Simulation summary

crystal  symmetry  system  method  work function [eV]
TiMoN₂ (11-20)  P-6m2  5.2 Å thick film  DFT-PBEsol  3.31